{"formula": "ScVMnCo", "sg": "P4mm", "xc": "PBEsol", "volume [Å³ per atom]": 13.0}
{"formula": "cubic perovskite O3PbTi", "xc": "SCAN", "hole mass (harmonic mean over directions) [m_e]": 0.441}
{"formula": "AlO6Sc3", "sg": "Cm", "xc": "PBE", "mean electron mass [electron masses]": 1.62}
{"formula": "ordered Hf0.5Ti0.5O2", "sg": "I-4m2", "xc": "HSE06", "calculated smallest direct gap [eV]": 4.004}